Relaxed structures from a DFT study of a Ge dangling bond (backed by three Ge) near the interface of HfO2 on Ge(001)

They can include metastable forms and reference structures, such as a clean host or a free molecule. Learned potentials proposed many of the starting structures, and made any amorphous part.

A reaction's end (Ge88H6Hf37O87), relaxed in r2SCAN:
218
Lattice="11.3521 0 0 0 11.3521 0 -0.0988 -0.4446 27.7928" pbc="T T T"
Ge 8.207 5.572 0.442
Ge 0.416 2.425 0.511
Ge 5.837 7.94 0.494
Ge 11.247 8.66 0.483
Ge 2.698 0.013 0.65
Ge 4.939 3.307 0.758
Ge 3.19 5.075 0.777
Ge 8.9 10.87 0.835
Ge 9.873 6.98 1.712
Ge 6.952 4.094 1.926
Ge 7.085 9.614 1.873
Ge 4.207 1.348 1.998
Ge 10.078 1.3 1.99
Ge 4.217 6.909 2.007
Ge 1.341 9.876 2.031
Ge 1.429 4.037 2.055
Ge 11.27 5.557 3.228
Ge 5.699 11.195 3.248
Ge 8.482 2.695 3.273
Ge 2.803 8.409 3.334
Ge 5.698 5.568 3.449
Ge 8.521 8.291 3.35
Ge 2.796 2.64 3.527
Ge 0.021 11.256 3.523
Ge 7.108 1.244 4.711
Ge 9.883 4.151 4.721
Ge 1.371 6.942 4.697
Ge 4.261 9.819 4.737
Ge 4.254 4.124 4.814
Ge 7.101 6.968 4.846
Ge 9.894 9.774 4.783
Ge 1.41 1.282 4.958
Ge 5.694 2.676 6.156
Ge 11.3 2.758 6.221
Ge 8.509 5.543 6.218
Ge 2.801 5.556 6.153
Ge -0.017 8.352 6.157
Ge 5.667 8.416 6.197
Ge 8.491 11.212 6.178
Ge 2.873 11.195 6.252
Ge 4.294 1.296 7.63
Ge 9.886 1.299 7.606
Ge 7.082 4.106 7.595
Ge 1.409 4.171 7.613
Ge 4.208 6.98 7.576
Ge 9.934 6.972 7.626
Ge 1.399 9.758 7.59
Ge 7.088 9.827 7.622
Ge 2.85 2.74 9.005
Ge 8.503 2.737 9.033
Ge 5.632 5.543 8.97
Ge 0.001 5.572 9.04
Ge 2.792 8.363 9.027
Ge 8.529 8.428 9.034
Ge -0.021 11.205 8.976
Ge 5.694 -0.12 9.05
Ge 1.401 1.288 10.348
Ge 7.108 1.322 10.448
Ge 9.963 4.136 10.444
Ge 7.063 6.975 10.351
Ge 4.221 9.799 10.39
Ge 4.234 4.176 10.467
Ge 1.359 6.999 10.497
Ge 9.952 9.842 10.504
Ge 2.801 -0.11 11.761
Ge 0.03 2.655 11.826
Ge 5.683 2.733 11.845
Ge 8.533 5.633 11.764
Ge 5.621 8.352 11.766
Ge 8.579 -0.005 11.891
Ge 2.737 5.546 11.89
Ge 0.001 8.432 11.992
Ge 7.046 9.885 13.062
Ge 4.158 1.34 13.177
Ge 7.289 4.06 13.159
Ge 4.181 6.955 13.245
Ge 1.318 4.121 13.31
Ge 1.482 9.905 13.346
Ge 10.04 1.323 13.426
Ge 9.894 6.968 13.366
Ge 5.892 5.621 14.291
Ge 5.512 -0.198 14.435
Ge 8.185 8.344 14.527
Ge 9.132 3.266 14.637
Ge 10.819 5.071 14.561
Ge 3.185 8.724 14.637
Ge 2.62 2.535 14.673
O 6.746 7.215 14.677
Ge 0.264 0.07 14.895
O 4.386 9.987 15.235
O 1.471 1.339 15.515
H 6.328 0.464 15.559
O 5.83 5.197 16.008
H 11.267 5.321 15.989
O 3.51 2.862 16.123
O 2.565 8.483 16.236
O 7.962 8.819 16.225
O 10.86 10.801 16.324
O 8.748 3.002 16.359
O 2.976 5.66 16.359
O 8.436 5.94 16.639
Hf 6.538 7.127 16.828
O -0.012 7.933 16.998
O 4.919 8.066 17.197
O 4.281 0.553 17.307
O 8.04 0.524 17.45
Hf 1.8 6.931 17.429
O 5.757 3.039 17.488
Hf 7.47 4.194 17.454
Hf 3.945 4.417 17.547
O 2.044 10.669 17.538
Hf 3.987 9.822 17.568
Hf 2.382 1.335 17.69
Hf 6.16 1.107 17.928
O 0.223 5.668 17.903
Hf 0.21 9.735 18.032
O 2.148 3.359 18.091
Hf 8.136 9.849 18.118
O 6.071 10.292 18.15
Hf 9.793 6.742 18.163
O 5.803 5.633 18.341
O 0.458 1.241 18.548
Hf 9.692 1.594 18.452
O 7.571 7.728 18.489
O 9.815 8.652 18.784
O 9.82 10.942 18.807
O 8.299 5.271 18.939
O 2.751 5.703 18.893
O 1.817 8.364 18.901
O 8.007 2.731 18.981
O 10.429 3.504 18.953
Hf 0.865 4.307 19.287
O 3.926 9.922 19.58
O 2.84 1.15 19.727
O 5.719 0.993 19.829
O 4.197 3.793 19.824
Hf 6.742 6.478 19.888
O 7.725 10.234 20.091
O 0.521 10.259 20.069
O 10.211 6.182 20.15
Hf 9.032 4.033 20.451
O 5.907 8.196 20.459
Hf 0.955 0.914 20.631
O 10.059 1.408 20.584
Hf 5.738 10.277 20.59
O 1.26 2.921 20.822
Hf 3.367 5.464 20.843
Hf 2.378 9.158 20.751
Hf 4.388 2.113 20.854
Hf 9.556 10.498 20.92
O 1.21 5.489 21.024
O 7.818 5.473 21.278
O 3.302 7.398 21.307
O 5.329 5.833 21.428
O 9.531 8.673 21.838
O 10.445 3.894 21.872
Hf 10.979 6.809 21.894
O 4.106 9.597 22.048
O 1.973 10.912 21.988
O 8.035 3.07 22.079
O 5.389 0.382 22.186
O 0.89 8.383 22.154
O 8.336 0.246 22.319
O 10.848 -0.059 22.393
O 5.297 3.229 22.388
Hf 5.117 7.827 22.355
O 3.206 1.813 22.473
Hf 1.004 3.927 22.635
O 3.02 4.463 22.554
O 6.682 9.339 22.588
Hf 6.708 4.585 22.678
Hf 9.665 1.895 22.763
O 9.497 6.52 23.236
Hf 3.622 -0.059 23.293
O 6.751 6.792 23.288
O 0.349 2.095 23.41
O 0.541 5.729 23.543
Hf 8.338 8.264 23.512
Hf 0.572 9.951 23.456
Hf 6.8 -0.05 23.69
Hf 3.902 3.232 23.955
O 4.648 7.595 24.314
O 9.628 3.507 24.384
O 10.315 9.084 24.41
O 2.393 9.982 24.351
O 6.448 1.825 24.57
O 7.402 4.645 24.601
O 4.995 10.497 24.605
O 9 1.055 24.718
O 1.903 3.735 24.673
O 4.927 4.804 24.715
O 7.935 9.91 24.729
O 3.106 1.438 24.915
Hf 9.489 5.494 24.987
O 0.166 -0.044 25.131
Hf 1.139 1.772 25.247
Hf 6.113 6.413 25.245
Hf 8 2.79 25.39
Hf 1.494 5.768 25.429
O 8.133 7.074 25.369
Hf 3.705 8.963 25.54
O 2.247 7.557 25.603
Hf 9.632 10.61 25.555
O 11.05 5.879 26.148
O 5.244 7.868 26.648
O -0.067 2.546 26.701
O 8.691 4.403 26.76
O 2.54 5.026 26.989
O 8.28 -0.186 27.104
H 5.007 2.498 27.058
H 0.646 7.865 27.068
H 7.927 0.843 27.217
H 6.552 1.829 27.188
O 7.495 2.03 27.283
O 3.401 9.935 27.278
O 1.566 0.822 27.62
O 6.691 6.091 27.577
O 10.016 9.508 27.578

A reaction's end (Ge88H6Hf37O87), relaxed in r2SCAN:
218
Lattice="11.3521 0 0 0 11.3521 0 -0.0988 -0.4446 27.7928" pbc="T T T"
Ge 11.09 8.84 0.407
Ge 0.493 2.452 0.466
Ge 8.206 5.545 0.523
Ge 5.895 7.969 0.496
Ge 2.743 0.014 0.641
Ge 3.394 5.07 0.649
Ge 8.769 0.019 0.672
Ge 5.298 3.29 0.816
Ge 9.871 7.057 1.663
Ge 7.125 9.807 1.722
Ge 4.289 1.367 1.949
Ge 1.553 4.112 1.927
Ge 10.149 1.444 2.026
Ge 4.265 6.937 1.982
Ge 1.334 9.896 1.971
Ge 7.078 4.188 2.172
Ge -0.001 5.622 3.14
Ge 8.535 8.436 3.248
Ge 5.727 11.22 3.232
Ge 2.805 8.426 3.291
Ge 2.868 2.712 3.444
Ge 8.597 2.757 3.408
Ge 0.05 -0.057 3.49
Ge 5.696 5.66 3.524
Ge 7.135 1.268 4.716
Ge 9.997 4.255 4.742
Ge 1.398 6.977 4.682
Ge 4.276 9.854 4.706
Ge 4.272 4.158 4.829
Ge 7.15 7.102 4.812
Ge 9.919 9.828 4.758
Ge 1.472 1.345 4.889
Ge 0.006 8.398 6.134
Ge 5.728 2.714 6.156
Ge 0.027 2.809 6.21
Ge 2.816 5.591 6.155
Ge 8.558 5.646 6.186
Ge 5.686 8.479 6.195
Ge 8.518 11.245 6.179
Ge 2.904 11.251 6.219
Ge 4.325 1.335 7.627
Ge 9.926 1.348 7.576
Ge 1.448 4.214 7.638
Ge 7.123 4.173 7.558
Ge 4.236 7.017 7.562
Ge 9.966 7.037 7.633
Ge 1.426 9.812 7.562
Ge 7.113 9.873 7.634
Ge 0 -0.105 8.96
Ge 2.887 2.775 9.015
Ge 8.532 2.785 9.002
Ge 0.016 5.615 9.047
Ge 5.661 5.582 8.96
Ge 2.813 8.402 9.002
Ge 8.55 8.471 9.049
Ge 5.723 -0.074 9.061
Ge 1.417 1.323 10.338
Ge 9.968 4.171 10.438
Ge 7.084 7.006 10.359
Ge 4.245 9.822 10.375
Ge 7.147 1.373 10.45
Ge 4.274 4.209 10.473
Ge 1.385 7.047 10.494
Ge 9.975 9.892 10.508
Ge 2.81 -0.098 11.731
Ge 0.037 2.693 11.811
Ge 8.53 5.644 11.779
Ge 5.64 8.386 11.772
Ge 8.611 0.038 11.916
Ge 5.712 2.76 11.863
Ge 2.753 5.575 11.881
Ge 0.017 8.476 11.998
Ge 4.155 1.342 13.139
Ge 7.065 9.918 13.082
Ge 7.294 4.085 13.213
Ge 4.19 6.985 13.24
Ge 1.327 4.141 13.292
Ge 9.904 6.994 13.353
Ge 1.496 9.959 13.355
Ge 10.082 1.376 13.453
Ge 5.872 5.65 14.319
Ge 5.503 -0.172 14.436
Ge 8.194 8.349 14.537
Ge 2.673 2.581 14.631
Ge 10.846 5.11 14.555
Ge 3.186 8.746 14.625
Ge 9.161 3.303 14.684
O 6.753 7.233 14.719
Ge 0.336 0.156 14.944
O 4.406 9.988 15.248
H 6.297 0.523 15.558
O 1.579 1.397 15.584
O 3.816 3.159 15.768
O 5.791 5.259 16.045
H -0.052 5.395 15.974
O 2.548 8.507 16.217
O 2.951 5.731 16.271
O 8.035 8.802 16.25
O 8.809 3.013 16.411
O 10.902 10.882 16.363
O 8.424 5.93 16.689
Hf 6.559 7.132 16.874
O 11.287 7.972 17.06
O 4.891 8.016 17.242
O 4.228 0.594 17.323
Hf 4.01 4.463 17.375
Hf 1.801 6.941 17.41
O 8.031 0.558 17.475
O 5.809 3.036 17.466
Hf 7.508 4.191 17.516
Hf 4.004 9.793 17.554
O 2.037 10.613 17.567
Hf 6.124 1.102 17.912
Hf 2.324 1.239 17.858
O 2.247 3.3 17.874
O 0.238 5.684 17.907
O 6.072 10.288 17.988
Hf 0.198 9.762 18.063
Hf 8.118 9.886 18.097
Hf 9.798 6.792 18.207
O 5.852 5.618 18.383
Hf 9.667 1.632 18.501
O 7.6 7.729 18.524
O 0.424 1.25 18.638
O 2.811 5.655 18.787
O 10.461 3.552 18.937
O 1.838 8.337 18.907
O 9.815 8.71 18.938
O 9.789 10.982 18.87
O 8.025 2.761 19.037
O 8.329 5.274 19.005
Hf 0.973 4.235 19.146
O 3.959 9.883 19.583
O 5.707 0.914 19.825
O 2.794 1.08 19.831
O 4.19 3.713 19.797
Hf 6.789 6.45 19.948
O 10.206 6.259 20.127
O 7.666 10.144 20.064
O 0.555 10.26 20.064
Hf 9.131 4.075 20.496
O 5.919 8.148 20.524
O 10.044 1.592 20.664
O 1.209 2.911 20.747
Hf 5.708 10.223 20.656
Hf 0.847 0.892 20.792
Hf 4.395 2.063 20.841
Hf 3.406 5.427 20.755
Hf 2.368 9.104 20.752
O 1.292 5.435 20.879
Hf 9.521 10.195 20.885
O 3.313 7.347 21.291
O 7.838 5.438 21.366
O 5.353 5.769 21.458
O 10.498 4.393 21.944
Hf 10.932 6.656 21.937
O 9.427 8.452 21.89
O 8.125 3.046 22.104
O 0.823 8.328 22.101
O 4.092 9.518 22.065
O 1.927 10.851 22.051
O 8.279 0.043 22.25
O 5.39 0.28 22.236
O 10.778 -0.226 22.288
O 5.359 3.101 22.391
O 3.072 4.365 22.443
Hf 5.102 7.732 22.403
O 3.209 1.74 22.453
Hf 1.032 3.951 22.52
Hf 9.509 1.684 22.731
O 6.677 9.206 22.713
Hf 6.715 4.498 22.761
O 0.265 2.05 23.151
Hf 3.59 -0.148 23.314
O 6.749 6.679 23.39
Hf 0.541 9.837 23.445
O 0.825 5.811 23.469
O 9.572 6.41 23.458
Hf 6.792 -0.225 23.749
Hf 8.348 8.121 23.671
Hf 3.868 3.16 23.876
O 4.574 7.477 24.345
O 10.264 9.035 24.434
O 2.352 9.848 24.352
O 8.818 0.838 24.542
O 9.537 3.229 24.527
O 4.945 4.744 24.535
O 1.855 3.666 24.56
O 4.951 10.402 24.636
O 6.396 1.637 24.681
O 7.374 4.429 24.729
O 2.926 1.272 24.833
O 7.867 9.754 24.923
O 0.074 -0.048 25.021
Hf 1.008 1.766 25.068
Hf 9.379 5.257 25.106
Hf 6.063 6.284 25.295
Hf 1.501 5.733 25.392
O 8.095 6.886 25.494
Hf 7.968 2.462 25.62
Hf 3.664 8.875 25.574
Hf 9.583 10.6 25.576
O 2.166 7.533 25.741
H 3.816 2.556 26.103
O 11.055 5.66 26.107
H 3.97 3.289 26.2
H 5.702 1.889 26.437
O -0.024 2.507 26.647
O 5.237 7.786 26.65
O 2.772 4.983 26.839
H 0.319 8.028 26.889
O 8.481 0.54 26.984
O 8.646 4.13 26.953
O 6.181 2.418 27.107
O 3.453 9.915 27.288
O 1.569 0.772 27.624
O 6.672 6.02 27.644
O 9.854 9.757 27.571

A reaction's end (Ge88H6Hf37O87), relaxed in r2SCAN:
218
Lattice="11.3521 0 0 0 11.3521 0 -0.0988 -0.4446 27.7928" pbc="T T T"
Ge 0.333 2.406 0.544
Ge 8.167 5.502 0.541
Ge 5.866 7.918 0.52
Ge 11.106 8.703 0.526
Ge 2.637 0.023 0.685
Ge 4.909 3.144 0.734
Ge 3.213 4.985 0.673
Ge 8.803 11.233 0.66
Ge 7.058 9.776 1.728
Ge 9.779 7.005 1.752
Ge 6.876 4.007 1.945
Ge 4.17 6.867 1.937
Ge 1.39 4.088 1.991
Ge 1.29 9.857 2.03
Ge 4.104 1.33 2.099
Ge 10.049 1.351 2.095
Ge 11.232 5.586 3.217
Ge 8.436 2.711 3.346
Ge 2.764 8.373 3.304
Ge 8.443 8.412 3.285
Ge 5.64 11.19 3.255
Ge 5.615 5.534 3.419
Ge 2.681 2.671 3.534
Ge 11.332 11.232 3.547
Ge 7.045 1.239 4.729
Ge 9.849 4.192 4.735
Ge 1.328 6.947 4.698
Ge 4.21 9.804 4.723
Ge 4.177 4.122 4.816
Ge 7.034 7.008 4.763
Ge 9.834 9.784 4.796
Ge 1.341 1.297 4.974
Ge 5.636 2.688 6.154
Ge 11.241 2.778 6.237
Ge 2.751 5.567 6.16
Ge 8.457 5.609 6.183
Ge 5.613 8.412 6.182
Ge 11.291 8.364 6.152
Ge 2.833 11.21 6.238
Ge 8.441 11.226 6.19
Ge 4.254 1.307 7.633
Ge 9.83 1.319 7.612
Ge 7.033 4.146 7.561
Ge 1.363 4.187 7.622
Ge 4.161 6.989 7.573
Ge 9.887 6.997 7.627
Ge 1.355 9.78 7.578
Ge 7.042 9.828 7.615
Ge 5.667 -0.104 9.049
Ge 11.291 -0.122 8.967
Ge 2.812 2.757 9.005
Ge 8.451 2.777 9.014
Ge 5.593 5.566 8.964
Ge 11.308 5.598 9.045
Ge 2.752 8.383 9.012
Ge 8.491 8.453 9.04
Ge 1.361 1.308 10.339
Ge 7.084 1.352 10.447
Ge 9.912 4.16 10.435
Ge 7.025 6.997 10.35
Ge 4.192 9.809 10.372
Ge 4.202 4.198 10.462
Ge 1.329 7.031 10.497
Ge 9.921 9.873 10.504
Ge 2.776 -0.099 11.727
Ge -0.011 2.686 11.805
Ge 5.652 2.756 11.838
Ge 8.49 5.656 11.764
Ge 5.591 8.379 11.768
Ge 8.574 0.036 11.905
Ge 2.704 5.57 11.887
Ge -0.022 8.477 11.995
Ge 4.116 1.354 13.133
Ge 7.026 9.919 13.059
Ge 7.244 4.089 13.165
Ge 4.149 6.984 13.248
Ge 1.283 4.132 13.286
Ge 9.87 7 13.347
Ge 1.468 9.963 13.347
Ge 10.052 1.369 13.452
Ge 5.856 5.661 14.301
Ge 5.484 -0.152 14.41
Ge 10.797 5.106 14.538
Ge 8.177 8.379 14.52
Ge 2.654 2.6 14.634
Ge 9.102 3.31 14.626
Ge 3.156 8.756 14.629
O 6.748 7.243 14.692
Ge 0.351 0.181 14.938
O 4.37 10.023 15.224
H 6.286 0.519 15.544
O 1.583 1.418 15.597
O 3.823 3.238 15.714
O 5.807 5.278 16.03
H 11.25 5.374 15.961
O 2.546 8.541 16.241
O 8.009 8.848 16.233
O 8.718 3.048 16.339
O 2.959 5.787 16.263
O 10.947 10.855 16.338
O 8.438 5.966 16.666
Hf 6.582 7.159 16.844
O 11.29 7.974 17.052
O 4.941 8.094 17.184
O 4.263 0.618 17.319
Hf 4.024 4.516 17.342
Hf 1.796 6.958 17.424
O 8.043 0.577 17.509
O 5.786 3.082 17.484
Hf 7.501 4.218 17.491
Hf 4.014 9.846 17.509
O 2.058 10.646 17.598
Hf 6.15 1.16 17.928
O 2.323 3.321 17.894
O 0.251 5.675 17.898
Hf 2.353 1.262 17.951
Hf 0.221 9.773 18.054
Hf 8.145 9.9 18.123
O 6.084 10.326 18.146
Hf 9.812 6.809 18.188
O 5.837 5.671 18.358
O 7.619 7.766 18.505
Hf 9.696 1.623 18.588
O 0.457 1.32 18.664
O 2.837 5.673 18.797
O 9.861 10.956 18.782
O 1.81 8.352 18.921
O 8.037 2.798 19.02
O 10.474 3.551 18.976
O 8.316 5.316 18.971
O 9.852 8.705 18.97
Hf 1.001 4.238 19.148
O 3.953 9.899 19.529
O 5.737 1.002 19.835
O 2.853 1.12 19.899
O 4.236 3.759 19.938
Hf 6.785 6.492 19.921
O 10.21 6.252 20.099
O 7.757 10.212 20.094
O 0.562 10.319 20.081
Hf 9.136 4.16 20.469
O 5.987 8.214 20.522
Hf 5.728 10.283 20.525
O 10.042 1.425 20.689
Hf 2.413 9.143 20.727
O 1.215 2.947 20.757
Hf 3.399 5.462 20.787
Hf 0.88 0.929 20.922
O 1.299 5.457 20.868
Hf 9.666 10.199 20.859
Hf 4.456 2.107 20.95
O 7.857 5.522 21.335
O 3.369 7.404 21.274
O 5.371 5.803 21.457
O 10.491 4.472 21.919
Hf 10.921 6.691 21.915
O 9.495 8.458 21.877
O 8.156 3.114 22.045
O 0.895 8.297 22.025
O 4.216 9.61 22
O 2.004 10.857 22.059
O 5.453 0.365 22.218
O 8.397 -0.039 22.302
O 10.873 -0.33 22.364
Hf 5.145 7.789 22.384
O 3.202 1.787 22.483
Hf 0.964 3.984 22.526
O 3.018 4.461 22.532
O 5.346 3.158 22.631
Hf 6.784 4.549 22.74
Hf 9.388 1.611 22.791
O 6.754 9.194 22.794
O 0.296 1.993 23.012
Hf 3.668 -0.086 23.327
O 9.544 6.438 23.434
O 6.737 6.708 23.369
Hf 0.695 9.746 23.43
O 0.802 5.868 23.475
Hf 6.834 -0.276 23.703
Hf 8.399 8.177 23.669
Hf 3.706 3.27 23.979
O 2.595 9.704 24.19
O 7.673 1.506 24.315
O 4.602 7.562 24.333
O 10.428 8.918 24.431
O 9.73 3.494 24.526
O 1.657 3.649 24.579
O 10.004 0.964 24.743
O 7.321 4.651 24.717
O 5.071 10.648 24.696
O 2.865 1.376 24.843
O 4.765 4.754 24.877
O 8.148 9.939 24.852
Hf 0.834 1.66 24.996
O 0.56 -0.395 25.183
Hf 9.349 5.436 25.15
Hf 6.028 6.346 25.281
Hf 1.454 5.733 25.402
O 8.077 7.072 25.493
H 6.844 3.642 25.608
Hf 3.645 8.85 25.646
Hf 9.935 10.46 25.623
O 2.229 7.497 25.841
H 6.267 2.163 25.872
Hf 8.867 2.311 25.86
O 11.032 5.826 26.129
O 6.793 2.845 26.308
O 10.999 2.3 26.692
O 5.244 7.832 26.679
O 2.503 4.779 26.874
O 8.665 0.426 26.966
O 8.835 4.238 26.973
H 0.389 7.89 27.043
H 4.785 2.076 27.135
O 3.346 9.998 27.269
O 6.689 6.028 27.609
O 9.926 9.629 27.621
O 1.467 0.815 27.712

A reaction's end (Ge88H6Hf37O87), relaxed in r2SCAN:
218
Lattice="11.3521 0 0 0 11.3521 0 -0.0988 -0.4446 27.7928" pbc="T T T"
Ge 11.066 8.872 0.404
Ge 0.47 2.505 0.458
Ge 8.174 5.577 0.516
Ge 5.875 8.013 0.493
Ge 2.701 0.052 0.624
Ge 3.359 5.075 0.624
Ge 8.756 0.056 0.676
Ge 5.236 3.327 0.765
Ge 9.845 7.086 1.656
Ge 7.116 9.838 1.724
Ge 4.261 1.399 1.923
Ge 1.532 4.147 1.936
Ge 4.227 6.962 1.949
Ge 10.132 1.488 2.02
Ge 1.305 9.932 1.965
Ge 7.03 4.202 2.134
Ge 11.324 5.656 3.136
Ge 8.514 8.462 3.247
Ge 5.703 11.256 3.214
Ge 2.783 8.459 3.274
Ge 2.847 2.735 3.437
Ge 8.562 2.794 3.389
Ge 0.025 -0.02 3.484
Ge 5.661 5.685 3.494
Ge 7.109 1.303 4.703
Ge 9.965 4.288 4.729
Ge 1.375 7.015 4.671
Ge 4.253 9.888 4.691
Ge 4.247 4.19 4.817
Ge 7.119 7.123 4.794
Ge 9.896 9.861 4.753
Ge 1.45 1.375 4.885
Ge 5.706 2.75 6.146
Ge 2.793 5.626 6.143
Ge -0.014 8.434 6.127
Ge 2.884 -0.071 6.212
Ge 8.493 -0.071 6.168
Ge 0 2.843 6.197
Ge 8.531 5.678 6.177
Ge 5.663 8.51 6.179
Ge 4.304 1.369 7.617
Ge 9.904 1.383 7.567
Ge 1.423 4.249 7.625
Ge 7.101 4.207 7.552
Ge 4.214 7.052 7.551
Ge 9.942 7.071 7.622
Ge 1.406 9.845 7.557
Ge 7.09 9.905 7.62
Ge -0.019 -0.069 8.952
Ge 2.865 2.811 9.004
Ge 8.513 2.821 8.995
Ge 5.64 5.619 8.951
Ge -0.004 5.652 9.038
Ge 2.794 8.436 8.997
Ge 8.53 8.508 9.038
Ge 5.703 -0.04 9.052
Ge 1.4 1.359 10.332
Ge 7.064 7.045 10.349
Ge 7.128 1.407 10.441
Ge 9.951 4.208 10.432
Ge 4.225 9.859 10.371
Ge 4.252 4.246 10.462
Ge 1.366 7.082 10.488
Ge 9.957 9.928 10.5
Ge 2.793 -0.06 11.73
Ge 0.022 2.728 11.806
Ge 5.692 2.797 11.85
Ge 8.514 5.687 11.769
Ge 5.622 8.423 11.766
Ge 8.595 0.075 11.908
Ge 2.736 5.612 11.877
Ge 0.001 8.515 11.992
Ge 4.139 1.384 13.137
Ge 7.048 9.957 13.073
Ge 7.276 4.125 13.193
Ge 4.175 7.023 13.237
Ge 1.311 4.178 13.288
Ge 9.887 7.036 13.349
Ge 10.069 1.41 13.448
Ge 1.48 9.996 13.357
Ge 5.861 5.687 14.312
Ge 5.491 -0.131 14.431
Ge 10.826 5.147 14.546
Ge 8.179 8.397 14.535
Ge 2.658 2.621 14.634
Ge 3.174 8.785 14.627
Ge 9.139 3.341 14.662
O 6.744 7.271 14.71
Ge 0.322 0.194 14.95
O 4.392 10.032 15.245
H 6.288 0.553 15.558
O 1.568 1.434 15.588
O 3.798 3.193 15.777
O 5.79 5.293 16.037
H 11.281 5.425 15.966
O 2.546 8.545 16.225
O 8.004 8.856 16.248
O 2.95 5.772 16.277
O 8.776 3.054 16.384
O 10.894 10.92 16.371
O 8.424 5.975 16.68
Hf 6.556 7.17 16.863
O 11.286 8.007 17.055
O 4.9 8.072 17.229
O 4.231 0.628 17.326
Hf 4.003 4.502 17.38
Hf 1.795 6.978 17.415
O 8.023 0.585 17.486
O 5.797 3.079 17.47
Hf 7.501 4.23 17.503
Hf 3.995 9.838 17.551
O 2.032 10.65 17.572
Hf 6.123 1.151 17.926
Hf 2.326 1.278 17.867
O 2.246 3.337 17.89
O 0.236 5.715 17.903
Hf 0.193 9.794 18.071
Hf 8.113 9.915 18.117
O 6.056 10.329 18.076
Hf 9.798 6.823 18.202
O 5.844 5.661 18.374
Hf 9.668 1.657 18.517
O 7.594 7.77 18.519
O 0.426 1.274 18.645
O 2.807 5.693 18.795
O 10.464 3.579 18.931
O 1.814 8.368 18.918
O 9.81 8.737 18.932
O 9.785 11.009 18.882
O 8.024 2.798 19.024
O 8.325 5.313 18.991
Hf 0.971 4.277 19.157
O 3.925 9.919 19.578
O 5.699 0.982 19.835
O 2.798 1.122 19.839
O 4.188 3.754 19.818
Hf 6.782 6.494 19.937
O 10.21 6.28 20.125
O 7.67 10.18 20.087
O 0.545 10.293 20.077
Hf 9.136 4.119 20.481
O 5.911 8.194 20.514
Hf 5.689 10.267 20.609
O 10.046 1.619 20.669
Hf 0.853 0.923 20.797
O 1.202 2.944 20.755
Hf 3.402 5.465 20.768
Hf 2.357 9.135 20.763
Hf 4.388 2.111 20.874
O 1.288 5.473 20.886
Hf 9.521 10.242 20.908
O 7.852 5.495 21.349
O 3.315 7.387 21.299
O 5.359 5.809 21.45
O 10.492 4.412 21.944
Hf 10.924 6.693 21.943
O 9.434 8.493 21.904
O 8.122 3.087 22.074
O 0.822 8.364 22.12
O 4.097 9.565 22.062
O 1.933 10.884 22.058
O 5.395 0.314 22.222
O 10.786 -0.175 22.307
O 8.292 0.088 22.261
O 5.346 3.164 22.431
Hf 5.111 7.775 22.402
O 3.194 1.769 22.477
Hf 1.027 3.981 22.53
O 3.067 4.408 22.457
Hf 9.523 1.743 22.75
Hf 6.744 4.538 22.73
O 6.693 9.216 22.733
O 0.269 2.091 23.202
Hf 3.609 -0.106 23.315
O 6.727 6.692 23.399
O 0.805 5.843 23.468
O 9.557 6.439 23.457
Hf 0.541 9.885 23.456
Hf 6.803 -0.202 23.735
Hf 8.341 8.152 23.69
Hf 3.854 3.214 23.92
O 4.551 7.495 24.333
O 10.266 9.083 24.445
O 2.35 9.927 24.372
O 9.479 3.275 24.503
O 8.833 0.882 24.551
O 6.402 1.649 24.646
O 1.833 3.707 24.557
O 4.95 10.418 24.624
O 7.326 4.47 24.708
O 4.849 4.753 24.725
O 3.05 1.43 24.92
O 7.875 9.797 24.934
O 0.093 -0.001 25.039
Hf 1.071 1.8 25.117
Hf 9.348 5.294 25.108
Hf 6.026 6.304 25.306
Hf 1.475 5.755 25.394
O 8.08 6.917 25.499
Hf 7.93 2.495 25.608
Hf 3.647 8.896 25.562
Hf 9.591 10.651 25.581
O 2.158 7.552 25.739
O 11.023 5.698 26.102
H 5.543 1.979 26.352
O -0.025 2.569 26.631
O 5.224 7.837 26.644
O 2.682 4.917 26.825
O 8.601 4.158 26.942
H 0.29 8.061 26.883
O 8.458 0.594 26.995
O 6.02 2.551 26.985
H 5.447 -0.4 27.14
H 6.103 -0.06 27.241
O 3.395 9.937 27.273
O 1.539 0.82 27.595
O 6.646 6.062 27.638
O 9.843 9.802 27.572
